First-principles data

We ran WC on Ba4Se3S5 (P1) and found that its energy relative to the composition-weighted average of BaSe2 and BaS2 in their C2/c forms is 19.98 meV per atom.